Computed values

At the r²SCAN+rVV10 level, SiH2(NHtBu)2 adsorbed on bare Ti(0001) (associative (non-dissociative) adsorption at 0.64 nm⁻²) (remark: the slab's magnetism is unchecked; the slab's magnetism is probably much exaggerated; at best metastable, as a reacted form is lower in r2SCAN+rVV10) shows a ΔWF on adsorption of -1.03 eV and an absolute Hirshfeld spin moment of the adsorbate of 0.74 Bohr magnetons.